Simulation summary

Crystal  Space group  Case  Method  Remark  Electron affinity χ [eV]
HgSbAs  R3m  (11-20) surface, 7.8 Å film  TM  -  4.02
(100) AgBS2 surface  P2_1  13.0 Å thick  DFT-r2SCAN  doubtful: this method may have relaxed the cell to another structure than the given one  3.78
(11-20) AlSiCN surface  P3m1  6.2 Å thick  DFT-PBEsol  -  3.17
(10-10) ZrGe2O6 surface  P-31m  12.7 Å thick  r²SCAN+rVV10  -  4.09
AuNbS3  P21/m  sheet, 1 layer  rVV10  -  5.47
Hf2S3Se  P2_1/m  2D form, thickness of 3 layers  r²SCAN+D3(BJ)  -  5.12
NbCoTe2  P3m1  2D form, 1 monolayer  rVV10  doubtful  4.58
InGa4AsSb4  Cm  (010) surface, 6.5 Å film  HISS  -  4.48
InAlS3  Cmc2_1  2D form, thickness of 3 layers  DFT (LDA)  -  5.00
Hf3ZrS8  R-3m  2D form, 1 monolayer  r²SCAN+D3(BJ)  -  5.14
Sn2NiF6  -  2D form  N12  -  5.33
(001) SnZnO2 surface  P-1  4.4 Å thick  HLE16  -  3.24
CdCl2-type CdBr2  -  2D form, 1 monolayer  HSE06@PBE  -  3.56
(11-20) CsICl6 surface  R-3m  10.0 Å thick  DFT-PBEsol  -  5.07
(11-20) In2Ga2N3As surface  R3m  3.5 Å thick  DFT-r2SCAN  -  3.69
In2Ga2P3As  -  (11-20)-oriented film, roughly 10 angstroms thick, using the ordered phase's crystallographic axes, outermost arsenic atoms replaced by nitrogen  HISS  -  3.54
Sn3S4Se2  -  neutral V_Se defect in a sheet, cell size N_atoms = 27  DFT-PBEsol  -  5.09
(100) CdNiF4 surface  Cmmm  10.4 Å thick  DFT-r2SCAN  -  5.77
FeWO4Cl  P4/nmm  2D form, thickness of 2 layers  DFT-HSE06  not the ground state  6.11
(11-20) Cd2HgSSe2 surface  P3m1  6.4 Å thick  r²SCAN+SOC  -  4.21
Ga4Se3S  Cm  2D form, thickness of 2 layers  PBEsol+D3  doubtful  4.03
(100) Pb2SeTe surface  Pmn2_1  4.5 Å thick  WC  -  3.51
(110) Cs3IrH6 surface  Fm-3m  9.5 Å thick  r²SCAN+D3(BJ)+SOC  -  1.33
(110) V2AuS4 surface  Imm2  12.3 Å thick  HSE12s  -  4.75
(11-20) RbSnInCl6 surface  P312  7.0 Å thick  DFT-PBEsol  -  3.42
(010) Na2CN2 surface  C2/m  19.8 Å thick  DFT-PBEsol  -  1.43
(111) Cs2ThCl6 surface  Fm-3m  6.2 Å thick  DFT-r2SCAN  -  2.01
SiSe  Cmc2_1  2D form, thickness of 2 layers  MVS  -  4.22
Pb3CdSSe3  -  sheet  HISS  doubtful  3.14
(001) MoGe2O6 surface  C2/c  5.3 Å thick  DFT-r2SCAN  -  4.48
(11-20) KIrS2 surface  R-3m  9.3 Å thick  optB86b-vdW  -  3.37
(11-20) K2AgCoH6 surface  P-3m1  11.2 Å thick  r²SCAN+rVV10  -  2.05